Simulation summary

According to r2SCAN+U+rVV10, Cs₂NaMnI₆ (P3̄m1) has a formation enthalpy of -1.24 eV per atom.
At the r2SCAN level, Zr₂AuZn (P4/mmm) shows a nearest-neighbour Zr–Zn distance of 2.90 Å and a nearest-neighbour Zr–Au distance of 2.99 Å.